[r2SCAN+U] Ca2NiO4 (space group I4/mmm): field gradient Vzz (Ca) = -2.04 ×10²¹ V/m², field gradient's asymmetry (Ca) = 0.00, quadrupole coupling size (Ca) = 2.02 MHz, highest NQR line (Ca) = 0.432 MHz, field gradient Vzz (Ni) = -1.49 ×10²¹ V/m², field gradient's asymmetry (Ni) = 0.00
[r2SCAN] Zr2ZnIn5 (space group Pbam): field gradient Vzz (Zn) = 3.90 ×10²¹ V/m², field gradient's asymmetry (Zn) = 0.05, quadrupole coupling size (Zn) = 11.5 MHz, highest NQR line (Zn) = 3.45 MHz